hydroxylated monoclinic HfO2 (-111) facet with 2.3 terminal OH and 2.3 μ-OH groups per nm², surface Hf atom (bonded to 6 O, and to Cl of the adsorbate; 1.9 Å below the adsorbate-free surface's top heavy atom; one of 2 alike) beside intact adsorbed SnCl4, coverage 0.76 per nm² | r2SCAN ΔSCF on r2SCAN+rVV10 geometries (remark: its lab check passed, but had no case like this; a bond of the surface opens; less sure for a transition metal in a compound) | Hf 4f7/2 BE shift from the substrate signal: 0.00 eV | Hf 4f7/2 initial-state shift vs. the substrate line: -0.03 eV | Hf 4f7/2 final-state shift vs. the substrate line: 0.03 eV